Relaxed structures from a DFT study of interstitial Fe in HfZrO4 (P21)

They can include metastable forms and reference structures, such as a clean host or a free molecule. Learned potentials proposed many of the starting structures, and made any amorphous part.

A periodic cell (FeHf16O64Zr16, charge +1, atomic moments summing to 0.9 μB), relaxed in r2SCAN with forces of up to 0.16 eV/Å left:
97
Lattice="-0.0046 0 10.5321 10.0993 0 5.2652 -0.0023 10.1551 5.266" pbc="T T T"
O 2.141 0.722 1.956
Zr 1.183 2.557 2.506
Zr 3.857 0.031 2.814
O 2.903 3.278 3.332
O 0.167 1.284 3.844
O 5.232 1.3 3.871
O 0.168 6.375 3.869
O 0.196 3.833 4.065
O 2.839 0.784 4.567
O 7.871 0.776 4.561
O 2.833 5.879 4.552
Hf 3.896 2.572 5.085
Hf 6.204 0.025 5.442
Hf 1.153 5.136 5.415
O 2.228 3.361 5.914
O 7.232 3.335 5.988
O 2.204 8.357 6.012
O 4.845 1.306 6.474
O 9.865 1.273 6.465
O 4.831 6.379 6.482
O 4.854 3.839 6.677
O 2.159 0.721 7.153
O 7.191 0.747 7.183
O 2.136 5.794 7.194
O 7.194 5.819 7.199
Zr 1.175 2.546 7.527
Zr 6.22 2.58 7.737
Zr 1.174 7.619 7.77
Zr 6.213 7.648 7.755
Zr 8.886 0.026 8.071
Zr 3.861 0.051 8.065
Zr 3.843 5.111 8.072
Zr 8.911 5.108 8.06
O 2.887 3.243 8.631
O 7.943 3.267 8.595
O 2.869 8.364 8.638
O 7.917 8.359 8.624
O 0.152 1.299 9.078
O 5.223 1.303 9.148
O 5.212 6.378 9.143
O 0.16 6.349 9.15
O 5.282 3.864 9.322
O 0.165 8.89 9.345
O 5.224 8.916 9.349
O 0.227 3.8 9.412
O 7.876 0.766 9.823
O 7.894 5.845 9.833
O 2.826 5.864 9.824
O 2.781 0.866 9.888
Fe 1.496 2.367 9.894
Hf 8.9 2.569 10.342
Hf 4.026 2.601 10.4
Hf 3.861 7.642 10.374
Hf 8.895 7.631 10.377
Hf 6.229 0.01 10.719
Hf 6.231 5.127 10.716
Hf 1.158 5.176 10.746
Hf 1.168 10.143 10.67
O 7.238 3.304 11.233
O 2.181 8.364 11.247
O 7.231 8.391 11.249
O 2.323 3.423 11.286
O 9.894 1.273 11.667
O 4.849 6.383 11.745
O 9.892 6.379 11.742
O 4.869 1.296 11.755
O 9.873 3.849 11.893
O 4.909 3.851 11.954
O 4.84 8.926 11.958
O 9.906 8.888 11.971
O 7.215 0.743 12.455
O 7.217 5.83 12.462
O 2.154 5.862 12.471
Zr 6.248 2.573 13.021
Zr 1.17 7.674 13.03
Zr 6.211 7.662 13.016
Zr 8.898 0.015 13.322
Zr 3.854 5.117 13.333
Zr 8.894 5.108 13.332
O 7.951 3.285 13.886
O 2.849 8.43 13.924
O 7.911 8.353 13.895
O 5.214 6.386 14.405
O 5.248 3.848 14.605
O 0.153 8.905 14.625
O 5.22 8.931 14.608
O 7.879 5.843 15.104
Hf 3.871 7.646 15.64
Hf 8.892 7.637 15.64
Hf 8.842 2.547 15.658
Hf 6.197 5.127 15.984
Hf 1.139 10.089 16.039
O 7.233 8.384 16.515
O 9.875 6.388 17.022
O 9.949 3.833 17.222
O 4.853 8.914 17.216
O 9.906 8.911 17.219

A periodic cell (FeHf16O64Zr16, charge +1, atomic moments summing to 2.9 μB), relaxed in r2SCAN with forces of up to 0.19 eV/Å left:
97
Lattice="-0.0046 0 10.5321 10.0993 0 5.2652 -0.0023 10.1551 5.266" pbc="T T T"
O 2.145 0.717 1.95
Zr 1.185 2.564 2.521
Zr 3.858 0.035 2.814
O 2.9 3.28 3.359
O 0.164 1.286 3.838
O 5.224 1.304 3.873
O 0.172 6.373 3.869
O 0.198 3.834 4.062
O 2.838 0.784 4.57
O 7.854 0.78 4.553
O 2.835 5.864 4.557
Hf 3.889 2.574 5.096
Hf 1.169 0.006 5.413
Hf 6.197 0.025 5.444
Hf 1.153 5.127 5.422
O 2.218 3.348 5.942
O 7.229 3.335 5.976
O 2.205 8.325 6.013
O 9.912 1.29 6.423
O 4.849 1.305 6.481
O 4.83 6.377 6.481
O 4.849 3.836 6.678
O 2.152 0.731 7.168
O 7.206 0.754 7.173
O 2.129 5.785 7.205
O 7.192 5.814 7.198
Zr 1.157 2.558 7.563
Zr 6.233 2.584 7.725
Zr 1.176 7.622 7.776
Zr 6.21 7.646 7.754
Zr 8.893 0.029 8.065
Zr 3.853 0.055 8.074
Zr 3.841 5.108 8.075
Zr 8.914 5.107 8.053
O 7.956 3.262 8.586
O 2.872 8.364 8.634
O 7.915 8.351 8.624
O 2.875 3.241 8.673
O 0.113 1.297 9.063
O 5.241 1.313 9.15
O 5.21 6.38 9.144
O 0.162 6.367 9.161
O 5.292 3.868 9.312
O 0.171 8.903 9.343
O 5.226 8.918 9.346
O 0.2 3.835 9.353
O 7.885 0.758 9.824
O 7.898 5.839 9.829
O 2.825 5.869 9.826
O 2.823 0.789 9.872
Fe 1.476 2.348 10.051
Hf 8.902 2.568 10.344
Hf 4.06 2.607 10.385
Hf 3.863 7.649 10.379
Hf 8.892 7.623 10.373
Hf 6.232 0.011 10.715
Hf 6.237 5.13 10.719
Hf 1.151 5.197 10.743
O 7.23 3.296 11.219
O 2.178 8.374 11.243
O 7.232 8.389 11.247
O 2.347 3.441 11.346
O 4.866 1.297 11.75
O 9.896 1.286 11.673
O 4.846 6.381 11.742
O 9.892 6.379 11.746
O 4.913 3.849 11.946
O 9.868 3.849 11.895
O 4.842 8.922 11.955
O 9.907 8.888 11.968
O 7.205 0.743 12.453
O 7.211 5.832 12.456
O 2.148 5.871 12.466
Zr 6.243 2.574 13.02
Zr 1.167 7.676 13.022
Zr 6.21 7.66 13.015
Zr 8.886 0.013 13.313
Zr 3.844 5.11 13.329
Zr 8.905 5.118 13.33
O 7.938 3.292 13.874
O 2.853 8.409 13.917
O 7.915 8.36 13.889
O 5.21 6.382 14.401
O 5.244 3.848 14.604
O 0.15 8.897 14.615
O 5.228 8.93 14.604
O 7.877 5.852 15.1
Hf 8.834 2.547 15.626
Hf 3.879 7.641 15.63
Hf 8.892 7.651 15.635
Hf 6.197 5.127 15.976
Hf 1.153 10.047 16.025
O 7.229 8.383 16.515
O 9.869 6.397 17.02
O 9.957 3.839 17.201
O 4.85 8.914 17.21
O 9.902 8.916 17.21

A periodic cell (FeHf16O64Zr16, charge +3, atomic moments summing to 1 μB), relaxed in r2SCAN with forces of up to 0.26 eV/Å left:
97
Lattice="-0.0046 0 10.5321 10.0993 0 5.2652 -0.0023 10.1551 5.266" pbc="T T T"
O 2.18 0.647 1.973
Zr 1.19 2.529 2.516
Zr 3.875 0.021 2.839
O 2.922 3.264 3.29
O 0.062 1.248 3.662
O 5.257 1.299 3.87
O 0.164 6.388 3.901
O 0.2 3.818 4.073
O 2.827 5.891 4.548
O 2.823 0.819 4.552
O 7.92 0.795 4.558
Hf 3.916 2.567 5.07
Hf 6.236 0.037 5.43
Hf 1.135 5.167 5.414
O 2.245 3.39 5.867
O 7.201 3.351 5.985
O 2.23 8.223 6.092
O 4.891 1.298 6.461
O 4.811 6.364 6.521
O 4.814 3.825 6.694
O 2.199 0.747 7.113
O 7.314 0.849 7.121
O 2.091 5.739 7.234
O 7.2 5.842 7.201
Zr 1.166 2.567 7.389
Zr 6.218 2.596 7.727
Zr 1.164 7.594 7.841
Zr 6.217 7.644 7.788
Zr 3.864 0.053 8.036
Zr 3.829 5.13 8.073
Zr 8.914 5.113 8.075
O 7.901 3.322 8.606
O 2.748 3.145 8.712
O 2.845 8.374 8.699
O 7.9 8.399 8.662
O 0.175 1.385 8.839
O 5.189 1.307 9.138
O 0.149 6.311 9.193
O 5.192 6.376 9.156
O 5.234 3.87 9.3
O 0.27 3.763 9.441
O 0.137 8.842 9.4
O 5.235 8.908 9.379
O 7.823 0.762 9.817
O 2.817 5.851 9.838
O 7.874 5.894 9.845
O 2.716 0.934 9.91
Fe 1.421 2.322 9.93
Hf 8.868 2.562 10.294
Hf 4.079 2.607 10.405
Hf 3.868 7.632 10.391
Hf 8.88 7.656 10.39
Hf 6.227 5.13 10.705
Hf 1.207 10.095 10.651
Hf 1.137 5.198 10.769
O 2.271 3.326 11.217
O 7.214 3.309 11.215
O 0.218 1.488 11.285
O 2.204 8.358 11.307
O 7.27 8.45 11.329
O 9.957 1.279 11.518
O 4.87 1.292 11.751
O 4.852 6.384 11.766
O 9.871 6.422 11.777
O 4.877 3.852 11.932
O 9.848 3.865 11.877
O 4.842 8.931 11.967
O 9.945 8.971 12.009
O 7.232 0.776 12.448
O 2.158 5.834 12.476
O 7.196 5.83 12.463
Zr 6.245 2.583 13.007
Zr 6.175 7.646 13.021
Zr 1.173 7.671 13.064
Zr 8.9 0.02 13.297
Zr 8.869 5.133 13.317
Zr 3.855 5.109 13.355
Zr 8.778 10.05 13.4
O 7.958 3.303 13.872
O 7.881 8.294 13.959
O 2.789 8.523 14.033
O 5.217 6.386 14.438
O 5.252 3.851 14.601
O 0.142 8.929 14.647
O 5.222 8.929 14.605
O 7.882 5.808 15.125
Hf 8.781 2.578 15.623
Hf 3.907 7.62 15.651
Hf 8.875 7.599 15.708
Hf 6.19 5.127 16.004
Hf 6.21 10.152 16.009
Hf 1.281 9.901 16.052
O 7.236 8.4 16.559
O 9.882 6.397 17.064
O 4.848 8.901 17.228
O 9.932 3.846 17.252
O 9.927 8.911 17.255

A periodic cell (FeHf16O64Zr16, charge +3, atomic moments summing to 2.9 μB), relaxed in r2SCAN with forces of up to 0.36 eV/Å left:
97
Lattice="-0.0046 0 10.5321 10.0993 0 5.2652 -0.0023 10.1551 5.266" pbc="T T T"
O 0.092 1.383 0.874
O 2.185 0.647 1.955
Zr 1.185 2.514 2.521
Zr 3.874 0.025 2.834
O 2.923 3.266 3.277
O 0.104 1.236 3.721
O 5.256 1.3 3.862
O 0.167 6.386 3.897
O 0.196 3.814 4.083
O 7.888 0.769 4.537
O 2.829 5.898 4.541
O 2.828 0.818 4.55
Hf 3.922 2.571 5.06
Hf 6.214 0.027 5.43
Hf 1.137 5.162 5.413
O 2.243 3.381 5.849
O 7.202 3.36 5.991
O 2.236 8.197 6.113
O 4.886 1.303 6.456
O 4.82 6.372 6.51
O 4.837 3.836 6.668
O 2.196 0.757 7.116
O 7.318 0.855 7.102
O 2.093 5.726 7.23
O 7.201 5.837 7.198
Zr 1.212 2.577 7.409
Zr 6.217 2.596 7.727
Zr 6.214 7.64 7.781
Zr 1.169 7.565 7.859
Zr 3.862 0.05 8.027
Zr 3.83 5.108 8.069
Zr 8.914 5.103 8.072
O 2.873 3.224 8.621
O 7.92 3.3 8.598
O 7.898 8.382 8.648
O 2.84 8.384 8.705
O 0.157 1.387 8.872
O 5.168 1.302 9.13
O 0.14 6.292 9.193
O 5.195 6.377 9.159
O 5.291 3.872 9.301
O 0.146 8.835 9.4
O 5.227 8.908 9.374
O 0.284 3.752 9.466
O 7.828 0.771 9.798
O 2.806 5.867 9.835
O 7.881 5.881 9.84
O 2.66 0.989 9.902
Fe 1.375 2.322 9.952
Hf 8.875 2.561 10.312
Hf 4.086 2.633 10.381
Hf 3.86 7.631 10.389
Hf 8.872 7.639 10.39
Hf 1.198 10.109 10.649
Hf 6.215 0.003 10.728
Hf 6.227 5.145 10.706
Hf 1.136 5.211 10.784
O 2.276 3.34 11.21
O 7.237 3.329 11.235
O 2.216 8.375 11.331
O 7.259 8.44 11.313
O 9.953 1.28 11.551
O 4.872 1.306 11.732
O 4.852 6.393 11.768
O 9.867 6.399 11.775
O 4.878 3.862 11.917
O 9.874 3.853 11.899
O 4.843 8.935 11.973
O 9.953 8.919 12.016
O 7.232 0.779 12.431
O 7.199 5.837 12.465
O 2.161 5.857 12.477
Zr 6.244 2.586 12.996
Zr 6.19 7.654 13.027
Zr 1.165 7.681 13.065
Zr 8.893 0.015 13.288
Zr 3.857 5.114 13.348
Zr 8.86 5.115 13.316
Zr 8.821 10.092 13.367
O 7.966 3.284 13.892
O 7.892 8.336 13.938
O 2.739 8.585 14.093
O 5.212 6.391 14.431
O 5.259 3.856 14.582
O 5.217 8.928 14.596
O 0.117 8.929 14.652
O 7.87 5.83 15.11
Hf 3.916 7.62 15.65
Hf 8.738 2.513 15.655
Hf 8.867 7.608 15.692
Hf 6.189 5.133 15.998
Hf 1.281 9.838 16.069
O 7.232 8.404 16.547
O 9.875 6.404 17.063
O 4.845 8.909 17.221
O 9.957 3.84 17.26
O 9.924 8.911 17.253

A periodic cell (FeHf16O64Zr16, charge +6, atomic moments summing to 2 μB), relaxed in r2SCAN with forces of up to 0.12 eV/Å left:
97
Lattice="-0.0046 0 10.5321 10.0993 0 5.2652 -0.0023 10.1551 5.266" pbc="T T T"
Zr 1.15 2.555 2.55
Zr 3.87 0.012 2.73
O 2.745 3.324 3.581
O 0.179 1.293 3.839
O 5.191 1.264 3.805
O 0.258 6.332 3.848
O 0.098 3.805 4.106
O 2.801 0.737 4.433
O 2.776 5.937 4.713
Hf 3.867 2.403 5.163
Hf 1.084 5.091 5.479
O 7.338 3.286 6.026
O 2.244 8.473 6.042
O 2.281 3.36 6.092
O 4.919 1.145 6.396
O 9.94 1.284 6.493
O 4.849 6.325 6.471
O 4.979 3.733 6.906
O 7.268 0.641 7.103
O 2.204 0.766 7.075
O 7.268 5.863 7.189
O 2.114 5.791 7.255
Zr 6.37 2.372 7.696
Zr 1.05 2.5 7.684
Zr 1.177 7.628 7.722
Zr 6.247 7.63 7.731
Zr 3.865 5.083 7.971
Zr 8.94 5.11 8.073
O 2.815 3.188 8.516
O 2.881 8.346 8.613
O 7.94 8.378 8.627
O 7.721 3.461 8.75
O 0.181 1.252 9.117
O 5.122 1.369 9.063
O 5.232 6.34 9.097
O 0.155 6.366 9.133
O 0.129 3.798 9.302
O 0.194 8.898 9.301
O 5.248 8.909 9.263
O 2.788 0.511 9.654
O 7.83 0.864 9.69
O 7.98 5.903 9.806
O 4.685 4.029 9.863
O 2.785 5.818 9.86
Hf 3.906 7.715 10.293
Hf 8.965 7.661 10.336
Hf 3.716 2.079 10.388
Hf 8.85 2.555 10.377
Hf 0.905 5.12 10.617
Hf 6.419 5.104 10.634
Hf 6.291 10.072 10.629
Hf 1.175 10.138 10.678
O 2.317 3.511 10.984
Fe 3.598 4.8 11.149
O 7.271 8.304 11.233
O 2.24 8.365 11.246
O 7.129 3.317 11.259
O 4.714 6.165 11.62
O 4.965 1.238 11.692
O 9.894 1.266 11.675
O 9.872 6.365 11.744
O 9.845 3.808 11.922
O 4.903 8.756 11.874
O 9.929 8.901 11.894
O 2.39 1.087 12.142
O 4.567 3.767 12.257
O 2.336 5.558 12.336
O 7.278 0.796 12.397
O 7.119 5.786 12.43
Zr 6.25 2.51 13.048
Zr 6.293 7.646 13.049
Zr 1.204 7.665 13.016
Zr 3.866 10.071 13.188
Zr 8.857 5.102 13.329
Zr 8.963 10.15 13.312
Zr 3.86 5.102 13.816
O 2.968 8.2 13.834
O 7.885 3.29 13.903
O 7.947 8.352 13.895
O 5.297 6.387 14.492
O 0.25 8.88 14.545
O 5.273 8.956 14.551
O 5.179 3.789 14.811
O 7.895 0.765 15.041
O 7.927 5.83 15.111
Hf 8.909 2.492 15.61
Hf 8.931 7.652 15.644
Hf 3.914 7.72 15.677
Hf 6.298 10.144 15.938
Hf 1.11 10.13 15.956
Hf 6.306 5.066 16.07
O 7.296 8.428 16.513
O 9.934 6.386 17.043
O 9.987 3.817 17.209
O 4.898 8.891 17.173
O 9.956 8.895 17.181
Zr 8.911 10.142 18.547

A periodic cell (FeHf16O64Zr16, charge +6, atomic moments summing to 3.7 μB), relaxed in r2SCAN with forces of up to 0.14 eV/Å left:
97
Lattice="-0.0046 0 10.5321 10.0993 0 5.2652 -0.0023 10.1551 5.266" pbc="T T T"
Zr 1.143 2.562 2.54
Zr 3.866 0.025 2.725
O 2.749 3.322 3.57
O 0.177 1.3 3.837
O 5.189 1.272 3.803
O 0.252 6.343 3.847
O 0.102 3.814 4.103
O 2.797 0.746 4.427
O 2.77 5.947 4.718
Hf 3.861 2.401 5.167
Hf 1.077 5.104 5.479
O 7.336 3.295 6.029
O 2.238 8.477 6.039
O 2.272 3.375 6.07
O 4.922 1.156 6.395
O 9.934 1.292 6.489
O 4.845 6.335 6.47
O 4.978 3.742 6.921
O 7.268 0.648 7.099
O 2.214 0.791 7.064
O 7.267 5.878 7.189
O 2.111 5.791 7.26
Zr 6.372 2.379 7.7
Zr 1.057 2.513 7.684
Zr 1.175 7.637 7.723
Zr 6.243 7.642 7.728
Zr 8.963 0.001 8.045
Zr 3.863 5.089 7.981
Zr 8.937 5.121 8.074
O 2.814 3.184 8.537
O 2.878 8.356 8.61
O 7.937 8.388 8.624
O 7.721 3.473 8.752
O 0.181 1.26 9.113
O 5.117 1.376 9.061
O 0.154 6.374 9.135
O 5.227 6.352 9.093
O 0.131 3.806 9.305
O 0.19 8.906 9.3
O 5.247 8.92 9.258
O 2.782 0.514 9.648
O 7.824 0.877 9.685
O 7.977 5.913 9.807
O 4.684 4.042 9.875
O 2.784 5.824 9.867
Hf 3.904 7.73 10.29
Hf 8.961 7.671 10.333
Hf 3.696 2.093 10.377
Hf 8.852 2.563 10.377
Hf 0.907 5.128 10.621
Hf 6.417 5.111 10.638
Hf 6.29 10.083 10.626
Hf 6.292 0.006 10.669
Hf 1.172 10.147 10.676
O 2.317 3.521 11.023
Fe 3.603 4.82 11.162
O 7.268 8.314 11.23
O 2.241 8.381 11.247
O 7.136 3.327 11.262
O 4.72 6.19 11.61
O 4.955 1.259 11.689
O 9.894 1.275 11.674
O 9.869 6.377 11.747
O 9.845 3.819 11.924
O 4.902 8.772 11.87
O 9.926 8.909 11.892
O 2.382 1.09 12.136
O 4.595 3.803 12.272
O 2.341 5.58 12.346
O 7.273 0.806 12.394
O 7.121 5.798 12.432
Zr 6.245 2.52 13.047
Zr 1.204 7.673 13.015
Zr 6.289 7.656 13.044
Zr 3.866 10.079 13.185
Zr 8.856 5.112 13.332
Zr 3.858 5.113 13.825
O 2.967 8.21 13.833
O 7.878 3.304 13.907
O 7.945 8.358 13.892
O 5.295 6.397 14.494
O 0.245 8.888 14.541
O 5.272 8.965 14.548
O 5.168 3.797 14.829
O 7.894 0.776 15.036
O 7.923 5.839 15.114
Hf 8.906 2.502 15.606
Hf 8.925 7.66 15.644
Hf 3.911 7.732 15.678
Hf 1.105 10.135 15.952
Hf 6.303 5.074 16.074
O 7.291 8.443 16.51
O 9.934 6.395 17.043
O 9.979 3.828 17.208
O 4.893 8.906 17.168
O 9.955 8.904 17.18
Zr 8.909 10.153 18.543

A periodic cell (FeHf16O64Zr16, charge +5, atomic moments summing to 2.9 μB), relaxed in r2SCAN with forces of up to 0.47 eV/Å left:
97
Lattice="-0.0046 0 10.5321 10.0993 0 5.2652 -0.0023 10.1551 5.266" pbc="T T T"
Zr 1.15 2.554 2.541
Zr 3.864 0.039 2.703
O 2.782 3.281 3.486
O 0.169 1.288 3.836
O 5.178 1.267 3.794
O 0.239 6.338 3.84
O 0.107 3.809 4.1
O 2.775 0.726 4.398
O 2.741 5.968 4.734
Hf 3.773 2.383 5.179
Hf 1.073 5.083 5.496
O 7.355 3.296 6.038
O 2.24 3.39 6.03
O 2.229 8.466 6.025
O 4.924 1.18 6.386
O 9.92 1.285 6.483
O 4.834 6.335 6.464
O 2.251 0.804 7.015
O 5.028 3.762 6.975
O 7.262 0.632 7.091
O 7.273 5.886 7.186
O 2.095 5.785 7.283
Zr 6.385 2.373 7.701
Zr 1.157 2.539 7.687
Zr 1.17 7.629 7.713
Zr 6.23 7.638 7.718
Zr 3.833 5.027 8.007
Zr 8.934 5.114 8.071
O 2.829 3.147 8.621
O 2.869 8.36 8.587
O 7.929 8.39 8.614
O 7.739 3.458 8.751
O 0.189 1.264 9.104
O 5.127 1.367 9.064
O 5.207 6.343 9.067
O 0.16 6.369 9.143
O 5.246 8.923 9.239
O 0.136 3.811 9.323
O 0.175 8.896 9.298
O 2.771 0.489 9.627
O 7.82 0.874 9.683
O 7.969 5.905 9.802
O 4.695 4.05 9.909
O 2.789 5.823 9.89
Hf 3.634 2.109 10.32
Hf 3.905 7.741 10.267
Hf 8.949 7.661 10.325
Hf 8.872 2.556 10.388
Hf 0.926 5.121 10.632
Hf 6.278 10.097 10.611
Hf 6.269 0.032 10.666
Hf 6.426 5.098 10.661
Hf 1.152 10.137 10.673
O 2.366 3.546 11.15
Fe 3.64 4.85 11.199
O 7.256 8.315 11.215
O 2.234 8.373 11.233
O 7.161 3.317 11.266
O 4.759 6.253 11.572
O 4.931 1.313 11.677
O 9.905 1.269 11.68
O 9.857 6.374 11.748
O 9.851 3.811 11.945
O 4.897 8.793 11.854
O 9.917 8.905 11.884
O 2.358 1.067 12.109
O 4.735 3.928 12.305
O 7.26 0.801 12.389
O 2.377 5.636 12.375
O 7.139 5.804 12.437
Zr 6.277 7.649 13.031
Zr 1.21 7.667 13.014
Zr 6.24 2.518 13.055
Zr 3.881 10.089 13.18
Zr 8.918 0.008 13.27
Zr 8.864 5.109 13.341
Zr 8.95 10.145 13.308
O 2.971 8.218 13.821
O 7.865 3.314 13.918
Zr 3.834 5.078 13.887
O 7.94 8.339 13.88
O 5.288 6.382 14.483
O 0.234 8.882 14.534
O 5.276 8.96 14.539
O 5.129 3.777 14.899
O 7.889 0.783 15.025
O 7.918 5.833 15.122
Hf 8.912 2.504 15.598
Hf 8.907 7.647 15.644
Hf 3.909 7.728 15.67
Hf 1.094 10.127 15.941
Hf 6.29 5.066 16.087
O 7.28 8.452 16.497
O 9.944 6.387 17.038
O 9.994 3.824 17.214
O 4.884 8.924 17.152
O 9.953 8.896 17.179

A periodic cell (FeHf16O64Zr16, charge +5, atomic moments summing to 2.9 μB), relaxed in r2SCAN with forces of up to 0.34 eV/Å left:
97
Lattice="-0.0046 0 10.5321 10.0993 0 5.2652 -0.0023 10.1551 5.266" pbc="T T T"
O 2.164 0.803 1.869
Zr 1.094 2.51 2.48
Zr 3.882 0.108 2.766
O 2.806 3.024 3.515
O 0.211 1.266 3.921
O 5.26 1.333 3.92
O 0.106 6.344 3.862
O 0.203 3.802 4.083
O 2.767 5.741 4.512
O 2.904 0.667 4.615
O 7.882 0.755 4.558
Hf 3.898 2.477 5.212
Hf 1.182 0.046 5.415
Hf 6.249 0.004 5.406
Hf 1.143 5.076 5.462
O 2.132 8.366 5.863
O 7.316 3.214 6.062
O 2.32 3.402 6.146
O 4.991 6.286 6.121
O 4.863 1.175 6.534
O 9.889 1.288 6.506
O 4.955 3.701 6.719
O 7.305 5.808 7.099
O 2.176 5.921 7.093
O 2.172 0.715 7.181
O 7.2 0.66 7.197
Zr 6.28 7.607 7.607
Zr 1.061 7.628 7.667
Zr 1.151 2.513 7.757
Zr 6.287 2.476 7.82
Zr 3.734 4.89 7.899
Zr 8.927 0.057 8.098
Zr 8.892 5.044 8.078
Zr 3.871 0.14 8.16
O 2.745 8.492 8.436
O 7.932 8.348 8.586
O 2.813 3.22 8.75
O 7.941 3.278 8.668
O 5.08 6.299 8.761
O 0.147 1.27 9.149
O 0.053 6.339 9.089
O 5.223 1.301 9.218
O 0.183 3.819 9.342
O 5.255 8.901 9.275
O 5.192 3.807 9.368
O 0.24 8.877 9.358
O 2.699 5.826 9.632
O 7.865 0.811 9.819
O 7.8 5.882 9.765
Hf 3.812 7.541 9.774
O 2.812 0.788 9.852
Hf 8.85 7.636 10.35
Hf 8.925 2.545 10.409
Hf 3.877 2.584 10.436
Hf 6.229 5.041 10.649
Hf 1.123 5.089 10.625
Hf 1.148 0.002 10.714
Hf 6.2 0.013 10.718
O 7.299 3.368 11.288
O 4.71 6.449 11.349
O 2.43 8.226 11.27
O 7.174 8.356 11.259
O 2.372 3.609 11.527
O 9.919 1.277 11.745
O 9.819 6.342 11.705
O 4.847 1.305 11.777
O 9.852 8.909 11.913
O 4.933 3.838 11.969
O 9.928 3.8 11.97
O 4.797 8.79 12.14
O 7.212 0.795 12.449
O 7.106 5.814 12.409
O 2.338 6.105 12.471
Fe 3.643 7.418 12.455
Zr 6.258 2.568 13.032
Zr 6.44 7.622 13.074
Zr 0.91 7.66 13.073
Zr 8.873 0.029 13.313
Zr 3.622 4.677 13.329
Zr 8.851 5.082 13.282
O 4.657 6.606 13.771
O 2.799 8.355 13.8
O 8.006 8.431 13.913
O 7.858 3.369 14.006
O 5.138 3.912 14.629
O 0.142 8.907 14.589
O 5.204 8.874 14.666
O 7.647 6.039 14.929
Hf 8.947 2.521 15.64
Hf 3.819 7.566 15.646
Hf 8.927 7.647 15.618
Hf 6.358 4.911 15.998
O 7.299 8.457 16.501
O 9.958 6.359 16.981
O 9.933 3.824 17.175
O 4.829 8.866 17.213
O 9.945 8.918 17.158

A periodic cell (FeHf16O64Zr16, charge +4, atomic moments summing to 1.9 μB), relaxed in r2SCAN with forces of up to 0.31 eV/Å left:
97
Lattice="-0.0046 0 10.5321 10.0993 0 5.2652 -0.0023 10.1551 5.266" pbc="T T T"
O 2.238 0.705 1.983
Zr 1.155 2.651 2.398
Zr 4.131 0.025 2.749
O 2.876 3.213 3.34
O 0.253 1.172 3.721
O 0.104 6.241 3.808
O 5.212 1.296 3.915
O 0.17 3.723 4.005
O 2.668 0.554 4.502
O 7.857 0.795 4.573
Hf 3.855 2.574 5.11
Hf 1.143 5.012 5.339
Hf 6.208 0.017 5.453
O 2.129 3.185 5.922
O 7.253 3.316 5.966
O 2.238 8.254 5.971
O 4.789 1.253 6.45
O 9.931 1.26 6.42
O 4.83 6.326 6.45
O 4.819 3.795 6.612
O 2.192 5.576 7.066
O 7.18 5.78 7.143
O 7.138 0.778 7.164
O 0.296 9.097 7.207
O 2.242 0.82 7.337
Zr 6.2 2.576 7.701
Zr 1.351 7.275 7.718
Zr 6.235 7.57 7.71
Zr 1.148 2.627 7.771
Zr 8.749 0.031 8.014
Zr 8.854 5.011 7.984
Zr 3.917 5.044 8.056
O 7.937 3.178 8.591
O 2.876 3.295 8.648
O 7.866 8.309 8.641
O 2.771 8.549 8.558
Fe 1.429 9.914 8.559
O 0.196 1.239 9.128
O 5.266 1.274 9.145
O 0.101 6.349 9.091
O 5.194 6.353 9.142
O 0.179 3.825 9.298
O 5.238 3.814 9.293
O 5.217 8.886 9.337
O 2.691 6.064 9.622
O 0.358 8.922 9.636
O 7.957 0.726 9.837
O 7.825 5.742 9.75
O 2.889 0.721 9.925
Hf 8.783 7.448 10.302
Hf 3.873 2.526 10.353
Hf 8.885 2.539 10.384
Hf 3.881 7.64 10.412
Hf 1.154 5.106 10.645
Hf 6.268 0 10.703
Hf 6.164 5.062 10.691
O 2.209 3.305 11.217
O 7.246 3.282 11.232
Hf 1.185 10.124 11.179
O 7.419 8.499 11.337
O 2.292 8.37 11.399
O 4.878 1.279 11.742
O 4.822 6.355 11.714
O 9.956 6.424 11.685
O 9.855 1.289 11.802
O 4.873 3.804 11.91
O 9.877 3.853 11.886
O 4.949 8.874 11.963
O 2.168 5.748 12.371
O 7.233 5.859 12.356
O 7.178 0.705 12.485
Zr 6.247 2.566 13.005
Zr 6.27 7.617 13.034
Zr 1.239 7.489 13.113
Zr 3.863 5.055 13.306
Zr 8.868 5.091 13.298
Zr 3.941 10.147 13.385
O 7.922 3.296 13.876
O 2.865 8.394 13.936
O 8.016 8.356 13.896
O 5.21 6.33 14.355
O 5.212 3.808 14.577
O 5.293 8.872 14.611
O 0.067 8.814 14.848
O 2.771 5.85 14.988
O 7.839 5.885 15.049
Hf 8.926 2.537 15.617
Hf 3.881 7.593 15.601
Hf 8.908 7.589 15.659
Hf 6.203 5.073 15.92
Hf 1.191 10.084 15.947
O 7.299 8.383 16.529
O 9.913 6.341 16.958
O 9.898 3.825 17.127
O 4.911 8.868 17.193
O 9.996 8.853 17.453
Zr 8.852 10.144 18.697
